First-principles data

According to GGA-PBEsol, the band of the Si-O stretch of OH bonded to Hf and Si (one mode per cell) at the reacting site after the step O-Hf(NEtMe)(OH)2* + H2O → O-Hf(OH)3* + HNEtMe (earlier: Hf(NEtMe)4 binds at O-H and loses NEtMe as HNEtMe, then H2O replaces the grafted group's NEtMe with OH, releasing HNEtMe (twice)) on α-cristobalite SiO2(101) with 4.9 single silanols per nm² (1.6 nm² cell) (remark: the product may have lower forms) has an average bond length for the stretching mode of 1.679 Å.
According to GGA-PBEsol, the band of the symmetric C-H stretch of CH3 bonded to Si (3 modes per cell) at the reacting site before the step SiMe3* → SiMe2* + Me* (earlier: SiMe3(NMe2) dissociates at its bond to NMe2) on clean (111) surface of iridium (1.0 nm² cell) has an average bond length for the stretching mode of 1.106 Å.
At the rev-vdW-DF2 level, the band of the symmetric Ru-C stretch of CH3 bonded to three Ru (2 modes per cell) at the reacting site before the step AlMe2* → AlMe* + Me* (earlier: AlMe3 monomer dissociates at its bond to Me) on clean (0001) surface of ruthenium (1.0 nm² cell) (remark: one Me had left the Al atom beforehand, which the equation doesn't show; other bonds also changed, which the equation doesn't show) shows an average bond length for the stretching mode of 2.290 Å.
According to rev-vdW-DF2, the band of the Si-H stretch of SiH bonded to three Si (2 modes per cell) beside the reacting site before the step BH3(g) → BH2* + H* (at two bonded surface atoms (bare Si and bare Si)) on otherwise hydrogen-terminated Si(110) surface (1.3 nm² cell) has an average bond length for the stretching mode of 1.509 Å.
At the GGA-PBEsol level, the band of the C-H stretch of CH3 bonded to Ga and Mo (the lower in wavenumber of 2 such; one mode per cell) at the reacting site after the step GaMe3 → GaMe2* + Me* on bare Mo(110) (1.1 nm² cell) (remark: the product may have lower forms) shows an average bond length for the stretching mode of 1.134 Å.
At the r2SCAN+rVV10 level, the band of the N-H stretch of hydrogen-bonded NH2 bonded to Hf and Si (one mode per cell) at the reacting site after the step N-H* + HfI4 → N-HfI3* + HI on β-Si3N4(0001) with 6.0 NH2 and 6.0 NH per nm² (1.5 nm² cell) (remark: the product may have lower forms) shows an average bond length for the stretching mode of 1.035 Å, an interatomic force constant along the bond axis, from the Cartesian Hessian of 33.2 eV/Å² and a hydrogen-bonded H···N separation of 2.05 Å.
At the rev-vdW-DF2 level, the band of the symmetric Al-O stretch of OH bonded to two Al (one mode per cell) on OH-terminated amorphous Al2O3 (7.2 OH nm⁻²) (1.1 nm² cell) (remark: one small patch, and a learned potential made the glass) shows an average bond length for the stretching mode of 1.852 Å.
At the rev-vdW-DF2 level, the band of the Mo-C stretch of C bonded to Mo and O (the higher in wavenumber of 2 such; one mode per cell) at the reacting site after the step Mo(CO)6 → Mo(CO)5* + CO on hydroxylated (-111)-oriented monoclinic HfO2 surface with 2.3 × 10¹⁴ terminal and 2.3 × 10¹⁴ bridging OH per cm² (1.3 nm² cell) (remark: the product may have lower forms) shows an average bond length for the stretching mode of 1.981 Å.
At the GGA-PBEsol level, the band of the N-C stretch of CH2 bonded to C and N (mixed with the N-C stretch of CH3 bonded to N; the higher in wavenumber of 2 such; 3 modes per cell) at the reacting site after the step Si-H* + Hf(NEtMe)4 → Si-Hf(NEtMe)3* + HNEtMe on Si0.5Ge0.5(100)-(2×1):H (one H bonded to each dimer atom) (1.2 nm² cell) (remark: one random arrangement of the alloy; the product may have lower forms) shows an average bond length for the stretching mode of 1.450 Å.
At the GGA-PBEsol level, the band of the antisymmetric Hf-Cl stretch of Cl bonded to Hf and Rh (one mode per cell) at the reacting site after the step HfCl4 → HfCl3* + Cl* on bare Rh(111) (1.0 nm² cell) (remark: the product may have lower forms) shows an average bond length for the stretching mode of 2.393 Å.
At the r2SCAN+rVV10 level, the band of the O-H stretch of OH bonded to two Zn (one mode per cell) at the reacting site before the step O-H* + SiH3(NiPr2) → O-SiH3* + HNiPr2 on OH-terminated amorphous InGaZnO4 (6.9 OH nm⁻²) (1.2 nm² cell) (remark: one small patch, and a learned potential made the glass) shows an average bond length for the stretching mode of 0.965 Å and an interatomic force constant along the bond axis, from the Cartesian Hessian of 48.8 eV/Å².